First-principles data

Compound, Space group, Theory, Magnetic moment per atom [μB per atom]
monoclinic GaNbO4, P2/c, HSEsol, 0.0
Ba2SrInO, P4/mmm, r2SCAN+rVV10, 0.0